First-principles data

## θ-CuAl2 (112)[1-10] STGB containing Zn substituted for Al, segregant areal density 1.21 nm^-2
r2SCAN results
remark: not checked against measurements; may include another fault beside the boundary; a lower structure may exist
segregation energy from the same sort of site in bulk CuAl2 (negative if bound) (most stable site): -0.32 eV